First-principles data

Q: What does BEEF-vdW on rev-vdW-DF2 geometries give for an ordered monolayer of the phosphonic acid C4H11O3P (R-PO(OH)2 → RPO3H* + H*, R = butyl, H* on a surface anion) on bare Cu2O(111) (remark: this kind of calculation missed its lab check; a non-stoichiometric surface may be more stable; at one density or more, not every molecule is bonded to the surface; at one density or more, protons moved, so the layer isn't quite the equation's product; at one density or more, includes a rearrangement of the surface)?
A: The packing density with the lowest energy per molecule (out of 3.23 and 4.84) is 3.23 molecules/nm².

Q: What does rev-vdW-DF2 give for an ordered monolayer of the alcohol C8H18O (R-OH → RO* + ½ H2, R = octyl) on bare W(110) (remark: this kind of calculation missed its lab check)?
A: The packing density with the lowest energy per molecule (out of 3.54, 4.04 and 4.72) is 3.54 molecules/nm².

Task: estimate the BEEF-vdW on rev-vdW-DF2 geometries result for an ordered monolayer of the carboxylic acid C13H10O2 (R-COOH → RCOO* + H*, R = biphenyl-4-yl, H* on a surface anion) on bare m-HfO₂(1̄11) surface (remark: this kind of calculation missed its lab check).
Answer: packing density with the lowest energy per molecule (out of 2.29 and 4.58) 2.29 molecules/nm²

Task: estimate the optB88-vdW on rev-vdW-DF2 geometries result for an ordered monolayer of the phosphonic acid C6H7O3P (R-PO(OH)2 → RPO3H* + ½ H2, R = phenyl) on bare Ru(0001) (remark: this kind of calculation missed its lab check).
Answer: packing density with the lowest energy per molecule (out of 3.17, 3.97 and 4.54) 3.97 molecules/nm²

Q: What does optB88-vdW on rev-vdW-DF2 geometries give for an ordered monolayer of the phosphonic acid C8H19O3P (R-PO(OH)2 → RPO3H* + ½ H2, R = octyl) on bare (0001)-oriented cobalt surface (remark: this kind of calculation missed its lab check)?
A: The packing density with the lowest energy per molecule (out of 3.17, 3.81 and 4.76) is 4.76 molecules/nm².

Q: What does BEEF-vdW on rev-vdW-DF2 geometries give for an ordered monolayer of C6H6O (R-OH → RO* + ½ H2, R = phenyl) on bare Cu(111) (remark: this kind of calculation missed its lab check)?
A: The packing density with the lowest energy per molecule (out of 3.64, 4.55 and 5.21) is 4.55 molecules/nm².

Q: What does rev-vdW-DF2 give for an ordered monolayer of the thiol C12H26S (R-SH → RS* + H*, R = dodecyl, H* on a surface anion) on pristine anatase TiO₂(101) (remark: this kind of calculation missed its lab check; at one density or more, protons moved, so the layer isn't quite the equation's product)?
A: The packing density with the lowest energy per molecule (out of 2.58, 3.45 and 5.17) is 2.58 molecules/nm².

Q: What does optB88-vdW on rev-vdW-DF2 geometries give for an ordered monolayer of the thiol C8H18S (R-SH → RS* + H*, R = octyl, H* on a surface anion) on alpha-phase Al₂O₃ with a clean exposed (0001) plane (remark: this kind of calculation missed its lab check)?
A: The packing density with the lowest energy per molecule (out of 2.56, 3.41 and 5.11) is 2.56 molecules/nm².